Simulation summary

We ran PET-OMAD-S (machine-learned potential) on rhombohedral Cs4CdSc2Cl12 (R-3m, No. 166) and found that its GH is 9.59 GPa, its Young's modulus E in the Hill approximation is 24.35 GPa, its elastic stiffness c11 is 35.25 GPa, its elastic stiffness c12 is 12.21 GPa, its elastic stiffness c13 is 9.59 GPa and its elastic stiffness c33 is 27.09 GPa.

We ran Stillinger-Weber (force field) on trigonal Zn3Se2Te (P3m1, No. 156) and found that its GH is 32.38 GPa, its Young's modulus E in the Hill approximation is 85.23 GPa, its elastic stiffness c11 is 141.8 GPa, its elastic stiffness c12 is 64.49 GPa, its elastic stiffness c13 is 46.72 GPa and its elastic stiffness c33 is 107.7 GPa.

We ran PET-MAD-S 1.6 (machine-learned potential) on rhombohedral KBiHf2O6 (R3, No. 146) and found that its GH is 73.59 GPa, its Young's modulus E in the Hill approximation is 181.6 GPa, its elastic stiffness c11 is 230.9 GPa, its elastic stiffness c12 is 84.67 GPa, its elastic stiffness c13 is 56.60 GPa and its elastic stiffness c33 is 180.4 GPa.

We ran SevenNet-0 (machine-learned potential) on MgZrCoIn (F-43m) (on the lattice of MgZrIrIn) and found that its GH is 12.81 GPa, its Young's modulus E in the Hill approximation is 36.70 GPa, its elastic stiffness c11 is 98.53 GPa, its elastic stiffness c12 is 85.81 GPa, its elastic stiffness c44 is 20.42 GPa and its Poisson's ratio from the Hill-averaged bulk and shear moduli is 0.432.

We ran PET-MAD-S 1.6 (machine-learned potential) on BaCaHgAs2 (Cmc21) and found that its GH is 26.68 GPa, its Young's modulus E in the Hill approximation is 66.05 GPa, its Poisson's ratio from the Hill-averaged bulk and shear moduli is 0.238, its vL (polycrystal) is 3.542 km/s, its transverse wave speed cT in a polycrystalline solid is 2.078 km/s and its Debye temperature ΘD from the average sound velocity is 224.9 K.

When hexagonal LiS (P63/mmc, No. 194) is calculated with PBEsol+D3(BJ), the GH is 24.82 GPa, the Young's modulus E in the Hill approximation is 63.03 GPa, the elastic stiffness c11 is 81.19 GPa, the elastic stiffness c12 is 42.22 GPa and the elastic stiffness c13 is 9.62 GPa.

When tetragonal CdHgSeTe (P4/nmm, No. 129) is calculated with PET-MAD-S 1.6 (machine-learned potential), the GH is 22.99 GPa, the Young's modulus E in the Hill approximation is 59.93 GPa, the elastic stiffness c11 is 93.75 GPa, the elastic stiffness c12 is 45.92 GPa, the elastic stiffness c13 is 30.97 GPa and the elastic stiffness c33 is 65.79 GPa.

When Ti3MoCo4 (R-3m) is calculated with EAM (force field), the GH is 40.51 GPa, the Young's modulus E in the Hill approximation is 110.7 GPa, the elastic stiffness c11 is 232.3 GPa, the elastic stiffness c12 is 105.1 GPa, the elastic stiffness c13 is 76.31 GPa and the elastic stiffness c33 is 258.9 GPa.

When cubic Rb2MgCdF6 (Fm-3m, No. 225) is calculated with PBEsol+D3, the GH is 33.78 GPa, the Young's modulus E in the Hill approximation is 87.03 GPa, the elastic stiffness c11 is 126.5 GPa, the elastic stiffness c12 is 39.45 GPa and the elastic stiffness c44 is 28.50 GPa.

We ran DFT-r2SCAN on tetragonal AgGaSe2 (P-4m2, No. 115) and found that its GH is 18.36 GPa, its Young's modulus E in the Hill approximation is 49.87 GPa, its elastic stiffness c11 is 94.21 GPa, its elastic stiffness c12 is 27.55 GPa and its elastic stiffness c13 is 49.77 GPa.

We ran MACE-MPA-0 (machine-learned potential) on tetragonal ScPdLiAl (I-4m2, No. 119) and found that its GH is 43.78 GPa, its Young's modulus E in the Hill approximation is 111.4 GPa, its elastic stiffness c11 is 114.6 GPa, its elastic stiffness c12 is 65.16 GPa, its elastic stiffness c44 is 64.18 GPa and its Poisson's ratio from the Hill-averaged bulk and shear moduli is 0.273.

When hexagonal CaZnOS (P63mc, No. 186) is calculated with PBEsol+D3(BJ), the GH is 40.22 GPa, the Young's modulus E in the Hill approximation is 104.8 GPa, the elastic stiffness c11 is 153.3 GPa, the elastic stiffness c12 is 71.28 GPa and the elastic stiffness c13 is 61.58 GPa.